Calculated properties

Q: What does DFT (r2SCAN) give for the (110) surface of Mn2ZnGa [Fm-3m] (6.2 Å film)?
A: The net magnetic moment is 2.0 μB per atom.

Task: estimate the optB88-vdW result for trigonal BaO₆PtRu [P312].
Answer: net magnetic moment 0.2 μB per atom

Q: What does PBEsol+SOC give for tetragonal Fe₄MnNi₅ [P4/m]?
A: The net magnetic moment is 1.5 μB per atom.

Q: What does r2SCAN+rVV10 give for an ultrathin sheet of orthorhombic CuMnTe₃Y [Cmcm] (1-layer slab)?
A: The net magnetic moment is 0.8 μB per atom.

Q: What does DFT (PBEsol) give for a (101̄0)-oriented surface of hexagonal AsFe₃ [P6₃/mmc] (8.7 Å slab)?
A: The net magnetic moment is 1.7 μB per atom.

Task: estimate the TASK result for a (112̄0)-oriented surface of trigonal BaFeIO₆ [P312] (7.9 Å slab) (remark: not the ground state).
Answer: net magnetic moment 0.4 μB per atom

Q: What does PBEsol+U give for the (010) surface of NiV2O6 [Amm2] (8.0 Å film)?
A: The net magnetic moment is 0.2 μB per atom.

Task: estimate the DFT (PBEsol) result for the (11-20) surface of BaMnP2Se8 [P-3] (9.1 Å film).
Answer: net magnetic moment 0.2 μB per atom

Task: estimate the DFT (r2SCAN) result for a (110)-oriented surface of orthorhombic O₄TiV [C222₁] (4.6 Å slab).
Answer: net magnetic moment 0.2 μB per atom

Q: What does DFT (r2SCAN) give for a thin (100)-oriented layer of FeO₆Sb₂ (thickness ≈ 9 Å, Se substituted for the outermost O)?
A: The net magnetic moment is 0.4 μB per atom.

Task: estimate the PBEsol+U result for tetragonal DyRh₂Si₂ [I4/mmm].
Answer: net magnetic moment 0.9 μB per atom

Task: estimate the hybrid DFT (HSE06) result for an ultrathin sheet of trigonal F₆NiSn₂ [P3̄] (1-layer slab).
Answer: net magnetic moment 0.2 μB per atom